| formula | case | theory | remark | energy of the transition state relative to the neutral site alone and H2 in the gas [eV] |
|---|---|---|---|---|
| O vacancy near the a-Al$_{2}$O$_{3}$/c-In$_{2}$O$_{3}$(001) (bixbyite) interface | 0.1 Å into the bixbyite In2O3 from interface 2, total charge 0, reaction: the O vacancy + H2 → 2 H on its cations | HISS | one path at one site in one model; may include a change elsewhere in the stack; more than one step, with one saddle converged; not checked against measurements | 2.31 |